r2SCAN+rVV10 run on a free-standing (001) film of 6 cation layers cut from polar orthorhombic (Pca21) Hf0.5Zr0.5O2, polar axis c, Hf and Zr in alternate planes, with 1 × (3 O replaced by 2 N) on each face per 26 Å² cell, faces named by its polarization as cut (remark: not checked against measurements; the film left that phase as it relaxed, and what it became depends on the search; the k-mesh can miss a band edge) finished: ionisation energy (polarization's positive face) = 6.65 eV, ionisation energy (polarization's negative face) = 6.43 eV, electron affinity (polarization's positive face) = 3.23 eV, electron affinity (polarization's negative face) = 3.01 eV, calculated band gap (counting any surface states) = 3.42 eV